Calculated properties

At the r2SCAN meta-GGA level, Mg4Sb2O9 (P-3c1, #165) shows an E(VB) − E(VB−1) of 0.00 eV. According to r2SCAN+rVV10, C6H2Cl3NO2 (P-1, #2) has a ΔHf of -0.12 eV atom⁻¹. At the r2SCAN meta-GGA level, Na4Np3TcN8 (R-3m, #166) shows a V/N of 13.7 A^3/atom. According to r2SCAN+rVV10, CaBi3 (Cmcm, #63) has a volume-specific absorption cross-section σ_abs/V of a small sphere in H₂O (400–700 nm) of 20 μm²/μm³ and a volume-specific absorption cross-section σ_abs/V of a small sphere in H₂O (700–1350 nm) of 2.4 μm²/μm³. At the r2SCAN meta-GGA level, Sr2Zn2Al (Immm) shows an electric field gradient Vzz at Sr of 2.14 ×10²¹ V/m², a ηQ(Sr) of 0.93, an abs(CQ) for Sr of 15.7 MHz, a Sr NQR frequency ν_NQR (highest line) of 2.43 MHz, an electric field gradient Vzz at Zn of -3.93 ×10²¹ V/m² and a ηQ(Zn) of 0.59. At the HSE06 hybrid DFT level, YbBi2O4Br (P4/mmm) shows a theoretical VBM–CBM gap of 2.37 eV. At the r2SCAN meta-GGA level, titanium (Ti) (P6_3/mmc, #194) shows a Ti 3d PDOS at EF (states/eV/Ti atom) of 1.10. According to r2SCAN meta-GGA, Ca2AgGe3 (Fmmm, #69) has a density of states at the Fermi level of 0.17 per eV per atom. At the r2SCAN+rVV10 level, C14H12N6S2 (P-1) shows a 2p orbital population per C atom (occupied states) of 2.7, an occupied C 2p band center relative to the valence band maximum of -5.49 eV, a 1s orbital population per H atom (occupied states) of 0.7, an occupied H 1s band center relative to the valence band maximum of -6.41 eV, a 2p orbital population per N atom (occupied states) of 3.4 and an occupied N 2p band center relative to the valence band maximum of -4.54 eV. According to HSE06 hybrid DFT, Ag2FeF5 (Immm) has a largest magnitude of the magnetisation integrated over one Fe-centred atomic sphere of 4.10 μB. At the r2SCAN meta-GGA level, CeB12H12 (P31c, #159) shows a magnetization of 0.096 T. At the r2SCAN meta-GGA level, Al2Ge2O7 (C2/m, #12) shows an electric field gradient Vzz at Al of -1.27 ×10²¹ V/m², a ηQ(Al) of 0.91, an abs(CQ) for Al of 4.50 MHz, an Al NQR frequency ν_NQR (highest line) of 1.21 MHz, an electric field gradient Vzz at Ge of 4.95 ×10²¹ V/m² and a ηQ(Ge) of 0.39.